DFT results

Crystal  Case  Theory  Remark  Result
pristine Ru(0001)  reaction Ru(dmpd)2 → C14H21Ru* + H* (by C-H scission; Ru(dmpd)2 = bis(2,4-dimethylpentadienyl)ruthenium) at a full inhibitor layer of acetic acid (bound by AcOH → C2H3O2* + ½ H2; 7.6 per nm²), less one molecule per cell,, 10 Pa gas pressure, 1.57 nm² cell  transition-state theory on optB88-vdW//r2SCAN+rVV10  not checked against measurements; a product has no bond to the surface, and might desorb; assumes that the H is carried off; with estimated vibrations  log10 of the net rate per site in s⁻¹, ignoring competing reactions (150 °C) -16.1; log10 of the net rate per site in s⁻¹, ignoring competing reactions (250 °C) -13.6; log10 of the net rate per site in s⁻¹, ignoring competing reactions (350 °C) -11.8
model native oxide of Cu: Cu₂O(100), bridging OH coverage 5.6 per nm²  reaction MoCp2H2 → MoH(C5H5)2* + H* (MoCp2H2 = bis(cyclopentadienyl)dihydridomolybdenum), 10 Pa gas pressure, 1.43 nm² cell  transition-state theory on r2SCAN+rVV10  this method missed its lab check on sticking probabilities; a lower path may exist; the product can fall back, so it assumes a further step that takes 1 s  log10 of the net rate per site in s⁻¹, ignoring competing reactions (150 °C) -8.0; log10 of the net rate per site in s⁻¹, ignoring competing reactions (250 °C) -6.7; log10 of the net rate per site in s⁻¹, ignoring competing reactions (350 °C) -7.1; log10 of the net rate per site in s⁻¹, ignoring competing reactions (450 °C) -8.0
bare W(110)  reaction [CHO2]* + MoCl5 → Cl* + [CHO2]MoCl4* at a full inhibitor layer of HCOOH (bound by HCOOH → CHO2* + ½ H2; 7.4 per nm²), 1.48 nm² cell, gas at 10 Pa  transition-state theory on r2SCAN+rVV10  not checked against measurements; the product can fall back, so it assumes a further step that takes 1 s; with estimated vibrations  log10 of the net rate per site in s⁻¹, ignoring competing reactions (250 °C) -4.3; log10 of the net rate per site in s⁻¹, ignoring competing reactions (400 °C) -3.6; log10 of the net rate per site in s⁻¹, ignoring competing reactions (550 °C) -5.1
pristine Mo(110)  reaction HfCl4 → HfCl3* + Cl* at a full inhibitor layer of (dimethylamino)trimethylsilane (bound by SiMe3(NMe2) → SiC5H14N* + ½ H2; 2.0 per nm²), less one molecule per cell,, 10 Pa gas pressure, 1.54 nm² cell  transition-state theory on rev-vdW-DF2//r2SCAN+rVV10  not checked against measurements; the product can fall back, so it assumes a further step that takes 1 s; with estimated vibrations  log10 of the net rate per site in s⁻¹, ignoring competing reactions (150 °C) -0.4; log10 of the net rate per site in s⁻¹, ignoring competing reactions (250 °C) -0.3; log10 of the net rate per site in s⁻¹, ignoring competing reactions (350 °C) -0.2
amorphous Si3N4 with 4.3 NH2 and 4.3 NH per nm²  reaction [C5H7O2]* + Ru(PhEt)(Et-chd) → [C5H7O2]Ru(PhEt)* + Et-chd (Ru(PhEt)(Et-chd) = (1-ethyl-1,4-cyclohexadiene)(ethylbenzene)ruthenium) at a full inhibitor layer of acetylacetone (enol) (bound by Hacac + NH2* → C5H7O2* + NH3; 3.4 per nm²), less one molecule per cell,, 1.16 nm² cell, gas at 10 Pa  transition-state theory on optB88-vdW//r2SCAN+rVV10  not checked against measurements; its edge-sharing tetrahedra may be unusually reactive; no saddle was found; one patch of a glass that a learned potential made; the products lie above the transition state; the slab has a lower form; with estimated vibrations  log10 of the net rate per site in s⁻¹, ignoring competing reactions (150 °C) -19.3; log10 of the net rate per site in s⁻¹, ignoring competing reactions (250 °C) -14.7; log10 of the net rate per site in s⁻¹, ignoring competing reactions (350 °C) -11.6
pristine Cu(111)  reaction Ru(tmm)(CO)3 → Ru(CO)3* + tmm* (Ru(tmm)(CO)3 = tricarbonyl(trimethylenemethane)ruthenium) at a full inhibitor layer of aniline (bound by aniline → C6H6N* + ½ H2; 5.4 per nm²), 10 Pa gas pressure, 1.48 nm² cell  transition-state theory on r2SCAN+rVV10  not checked against measurements; a structure isn't fully relaxed; a surface atom is drawn up, over an unknown barrier; from a constrained structure, not a true saddle; its electronic state is in doubt; the final products' energy is unknown; with estimated vibrations  log10 of the net rate per site in s⁻¹, ignoring competing reactions (150 °C) -39.9; log10 of the net rate per site in s⁻¹, ignoring competing reactions (250 °C) -32.3; log10 of the net rate per site in s⁻¹, ignoring competing reactions (350 °C) -27.2
AlN(0001), with NH2 on three in four of the top Al atoms and NH3 on the rest  reaction N-H* + Ru(acac)3 → N-Ru(acac)2* + Hacac (Ru(acac)3 = tris(acetylacetonato)ruthenium), 1.00 nm² cell, gas at 10 Pa  transition-state theory on optB88-vdW//r2SCAN+rVV10  r2SCAN+rVV10 missed its lab check on sticking probabilities; a higher saddle may lie on the way; crowded by its periodic images; the polar slab has an unscreened field  log10 of the net rate per site in s⁻¹, ignoring competing reactions (150 °C) -5.1; log10 of the net rate per site in s⁻¹, ignoring competing reactions (250 °C) -5.0; log10 of the net rate per site in s⁻¹, ignoring competing reactions (350 °C) -5.0; log10 of the net rate per site in s⁻¹, ignoring competing reactions (450 °C) -4.9
a-Al₂O₃ with an OH site density of 7.2 sites/nm²  reaction O-H* + Mo(PhEt)2 → O-Mo(PhEt)(PhEt·H)* (Mo(PhEt)2 = bis(ethylbenzene)molybdenum) at a full inhibitor layer of aniline (bound by aniline + OH* → C6H6N* + H2O; 4.5 per nm²), 10 Pa gas pressure, 1.11 nm² cell  transition-state theory on r2SCAN+rVV10  not checked against measurements; a structure isn't fully relaxed; a surface atom is drawn up, over an unknown barrier; crowded by its periodic images; from a constrained structure, not a true saddle; one patch of a glass that a learned potential made; the final products' energy is unknown; the slab has a lower form; with estimated vibrations  log10 of the net rate per site in s⁻¹, ignoring competing reactions (150 °C) -107.1; log10 of the net rate per site in s⁻¹, ignoring competing reactions (250 °C) -87.1; log10 of the net rate per site in s⁻¹, ignoring competing reactions (350 °C) -73.5
amorphous InGaZnO4 with 6.9 OH per nm²  reaction BuSH → SBu* + H* (by S-H scission; BuSH = butanethiol), 1.16 nm² cell, gas at 10 Pa  transition-state theory on ωB97M-V//r2SCAN+rVV10  r2SCAN+rVV10 missed its lab check on sticking probabilities; a lower path may exist; one patch of a glass that a learned potential made; the product can fall back, so it assumes a further step that takes 1 s; the slab has a lower form; with estimated vibrations  log10 of the net rate per site in s⁻¹, ignoring competing reactions (150 °C) 2.3; log10 of the net rate per site in s⁻¹, ignoring competing reactions (250 °C) 1.7; log10 of the net rate per site in s⁻¹, ignoring competing reactions (350 °C) 0.3; log10 of the net rate per site in s⁻¹, ignoring competing reactions (450 °C) -1.6
amorphous Si2N2O with 1.7 NH2, 3.4 OH and 3.4 NH per nm²  reaction O-H* + HfCp(NMe2)3 → O-Hf(NMe2)3* + CpH (HfCp(NMe2)3 = (cyclopentadienyl)tris(dimethylamido)hafnium), 1.18 nm² cell, gas at 10 Pa  transition-state theory on optB88-vdW//r2SCAN+rVV10  r2SCAN+rVV10 missed its lab check on sticking probabilities; its edge-sharing tetrahedra may be unusually reactive; one patch of a glass that a learned potential made; the slab has a lower form; with estimated vibrations  log10 of the net rate per site in s⁻¹, ignoring competing reactions (150 °C) 0.0; log10 of the net rate per site in s⁻¹, ignoring competing reactions (250 °C) -0.6; log10 of the net rate per site in s⁻¹, ignoring competing reactions (350 °C) -0.9; log10 of the net rate per site in s⁻¹, ignoring competing reactions (450 °C) -1.2
a-SiO₂ with an OH site density of 4.1 sites/nm²  reaction toluidine → C7H8N* + H* (by N-H scission, opening one of the surface's Si-O bonds; toluidine = p-toluidine), 10 Pa gas pressure, 1.45 nm² cell  transition-state theory on rev-vdW-DF2//r2SCAN+rVV10  this method missed its lab check on sticking probabilities; one patch of a glass that a learned potential made; the product can fall back, so it assumes a further step that takes 1 s; the slab has a lower form; with estimated vibrations  log10 of the net rate per site in s⁻¹, ignoring competing reactions (150 °C) -11.9; log10 of the net rate per site in s⁻¹, ignoring competing reactions (250 °C) -12.5; log10 of the net rate per site in s⁻¹, ignoring competing reactions (350 °C) -13.0; log10 of the net rate per site in s⁻¹, ignoring competing reactions (450 °C) -13.3
a-HfO₂ with an OH site density of 6.7 sites/nm²  reaction O-[C6H11]* + Hf(NMe2)4 → O-Hf(NMe2)3* + [C6H11]NMe2 (Hf(NMe2)4 = tetrakis(dimethylamido)hafnium) at a full inhibitor layer of 3-hexyne (bound by hexyne + H* → C6H11*; 2.5 per nm²), less one molecule per cell,, 10 Pa gas pressure, 1.19 nm² cell  transition-state theory on HSE06-D3(BJ)//r2SCAN+rVV10  not checked against measurements; an unconfirmed saddle; one patch of a glass that a learned potential made; the separated products may be too high; with estimated vibrations  log10 of the net rate per site in s⁻¹, ignoring competing reactions (150 °C) -11.7; log10 of the net rate per site in s⁻¹, ignoring competing reactions (250 °C) -10.8; log10 of the net rate per site in s⁻¹, ignoring competing reactions (350 °C) -10.2